First-principles data

compound	space group	functional	remark	net moment [μB per atom]
SrCuS2O6	P-1	DFT (r2SCAN)	the magnetic order is undecided	0.1
CuLaSrN2	P-3m1	DFT (r2SCAN)	-	0.0